Computed values

[r2SCAN] tetragonal LaCo2As2 [P4/nmm, No. 129]: La 5d PDOS at EF (states/eV/La atom) = 0.44, La 4f PDOS at EF (states/eV/La atom) = 0.088, Co 3d PDOS at EF (states/eV/Co atom) = 0.74, As 4s PDOS at EF (states/eV/As atom) = 0.022, As 4p PDOS at EF (states/eV/As atom) = 0.22
[r2SCAN] monoclinic Ta2Ni3Pt2 [C2/m, No. 12]: Ta 5d PDOS at EF (states/eV/Ta atom) = 0.53, Ni 3d PDOS at EF (states/eV/Ni atom) = 0.38, Pt 5d PDOS at EF (states/eV/Pt atom) = 0.18
[r2SCAN] orthorhombic Ba4Pd3Si [Pmm2, No. 25]: Ba 5d PDOS at EF (states/eV/Ba atom) = 0.40, Pd 4d PDOS at EF (states/eV/Pd atom) = 0.18, Si 3p PDOS at EF (states/eV/Si atom) = 1.05
[r2SCAN] Ba8Au3Si43 [R32]: Ba 5d PDOS at EF (states/eV/Ba atom) = 0.56, Au 5d PDOS at EF (states/eV/Au atom) = 0.042, Si 3p PDOS at EF (states/eV/Si atom) = 0.26
[r2SCAN] cubic HfFeIrIn [F-43m, No. 216]: Hf 5d PDOS at EF (states/eV/Hf atom) = 0.23, Fe 3d PDOS at EF (states/eV/Fe atom) = 0.96, Ir 5d PDOS at EF (states/eV/Ir atom) = 0.25, In 5s PDOS at EF (states/eV/In atom) = 0.014, In 5p PDOS at EF (states/eV/In atom) = 0.15
[r²SCAN+rVV10] monoclinic ScGeTe3 [P21/m, No. 11]: Sc 3d PDOS at EF (states/eV/Sc atom) = 0.25, Ge 4s PDOS at EF (states/eV/Ge atom) = 0.21, Ge 4p PDOS at EF (states/eV/Ge atom) = 0.19, Te 5s PDOS at EF (states/eV/Te atom) = 0.009, Te 5p PDOS at EF (states/eV/Te atom) = 0.37
[r2SCAN] tetragonal Mg3Pt4Ga [I4/mmm, No. 139]: Pt 5d PDOS at EF (states/eV/Pt atom) = 0.11, Ga 4s PDOS at EF (states/eV/Ga atom) = 0.063, Ga 4p PDOS at EF (states/eV/Ga atom) = 0.30
[r²SCAN+U+rVV10] orthorhombic NiPt2F11 [Ibam, No. 72]: Ni 3d PDOS at EF (states/eV/Ni atom) = 0.047, Pt 5d PDOS at EF (states/eV/Pt atom) = 2.01, F 2p PDOS at EF (states/eV/F atom) = 0.43
[r2SCAN] orthorhombic EuNiSi2 [Cmcm, No. 63]: Eu 5d PDOS at EF (states/eV/Eu atom) = 0.41, Eu 4f PDOS at EF (states/eV/Eu atom) = 0.97, Ni 3d PDOS at EF (states/eV/Ni atom) = 0.32, Si 3p PDOS at EF (states/eV/Si atom) = 0.23
[r2SCAN] MgHfZr [P4/nmm]: Hf 5d PDOS at EF (states/eV/Hf atom) = 0.87, Zr 4d PDOS at EF (states/eV/Zr atom) = 1.07
[r2SCAN] trigonal HfRh3Ga2 [P-3m1, No. 164]: Hf 5d PDOS at EF (states/eV/Hf atom) = 0.51, Rh 4d PDOS at EF (states/eV/Rh atom) = 0.90, Ga 4s PDOS at EF (states/eV/Ga atom) = 0.020, Ga 4p PDOS at EF (states/eV/Ga atom) = 0.40
[r2SCAN] tetragonal ScTa2Fe3 [P4/mmm, No. 123]: Sc 3d PDOS at EF (states/eV/Sc atom) = 0.30, Ta 5d PDOS at EF (states/eV/Ta atom) = 0.45, Fe 3d PDOS at EF (states/eV/Fe atom) = 0.42